Calculated properties

rhombohedral LiIrSe2 (#166)
functional: HSE06
compression modulus: 63 GPa

tetragonal CsNaO (#129)
functional: PBEsol
compression modulus: 17 GPa